Within HISS, the Li-N pair (Li_{i}–N_{O}) in α-quartz SiO2 [P3221] (spin-polarized, total moment 1 μB at charge state -1 and 0 μB at charge state -2, not the lowest-energy structure but a metastable one at charge state -2) (remark: one charge is never the lowest (negative U); a lower electronic state was found; the pair isn't bound at some charges; such values missed their lab check) is found to have an E_opt (vertical), electron photoionization to the conduction band from charge -2 of 3.36 eV and an E_em^vert (h⁺ capture, initial q = -2) of 5.61 eV.

N at an interstitial site (N_{i}) in 3C-SiC [F-43m] (total magnetic moment 1 μB for q = 0 and 0 μB for q = -1) was studied in HISS (remark: a lower electronic state was found; such values missed their lab check), where its E_opt (vertical), electron photoionization to the conduction band from charge -1 equals 1.10 eV and its E_em^vert (h⁺ capture, initial q = -1) equals 1.65 eV.

The Cu-La pair (Cu_{i}–La_{Hf}) in m-HfO2 (total magnetic moment 1 μB for q = -1 and 0 μB for q = -2) was studied in HISS (remark: one charge is never the lowest (negative U); such values missed their lab check), where its E_opt (vertical), electron photoionization to the conduction band from charge -2 equals 2.08 eV.

Zr on the Sc site (Zr_{Sc}) in cubic Sc2O3 (6-fold O-coordinated Sc site, mean distance 2.12 Å, total magnetic moment 0 μB for q = +1 and 1 μB for q = 0) was studied in DD-r²SCAN (remark: one charge is never the lowest (negative U); such values missed their lab check), where its E_opt (vertical), electron photoionization to the conduction band from charge 0 equals 2.34 eV and its E_em^vert (h⁺ capture, initial q = 0) equals 4.37 eV.

Ti on the Zr site (Ti_{Zr}) in monoclinic ZrO2 [P21/c] (total magnetic moment 1 μB for q = -1 and 2 μB for q = -2) was studied in HSE06 (remark: such energies were too low in their lab check), where its E_opt (vertical), electron photoionization to the conduction band from charge -2 equals 1.02 eV.

Within HSE06, the Si-B pair (Si_{i}–B_{Si}) in diamond cubic Si [Fd-3m] (total magnetic moment 0 μB for q = +1 and 1 μB for q = 0) (remark: one charge is never the lowest (negative U); such energies were too low in their lab check) is found to have an E_opt (vertical), electron photoionization to the conduction band from charge 0 of 0.87 eV and an E_em^vert (h⁺ capture, initial q = 0) of 0.26 eV.

Cl on the Se site (Cl_{Se}) in 2H-WSe2 (total magnetic moment 0 μB for q = +1 and 1 μB for q = 0) was studied in DD-r²SCAN (remark: such values missed their lab check), where its E_opt (vertical), electron photoionization to the conduction band from charge 0 equals 0.59 eV and its E_em^vert (h⁺ capture, initial q = 0) equals 0.86 eV.

Within HSE06, the H-vacancy pair (H_{i}–V_{As}) in zinc-blende GaAs [F-43m] (total magnetic moment 1 μB for q = -1 and 0 μB for q = -2) (remark: one charge is never the lowest (negative U); the same atoms are lower as another defect; such energies were too low in their lab check) is found to have an E_opt (vertical), electron photoionization to the conduction band from charge -2 of 0.73 eV and an E_em^vert (h⁺ capture, initial q = -2) of 0.62 eV.

Within HISS, a vacancy on the O sublattice (V_{O}) in zircon (ZrSiO4) (spin-polarized, total moment 1 μB at charge state -1 and 0 μB at charge state -2, not the lowest-energy structure but a metastable one at charge state -1) (remark: the spin is unsure; a lower electronic state was found; such values missed their lab check) is found to have an E_opt (vertical), electron photoionization to the conduction band from charge -2 of 1.75 eV and an E_em^vert (h⁺ capture, initial q = -2) of 5.67 eV.

Pt on the Ti site (Pt_{Ti}) in rutile (TiO2) (total magnetic moment 0 μB for q = 0 and 1 μB for q = -1) was studied in HSE06 (remark: depends on the cell's size; such energies were too low in their lab check), where its E_opt (vertical), electron photoionization to the conduction band from charge -1 equals 1.36 eV.